Calculated properties

formula	space group	system	theory	electron effective mass [m_e]
Mg1 S1 Se1 Zn1	Pmm2, orthorhombic	+0.8% isotropic strain within the (010) plane	PBEsol	0.17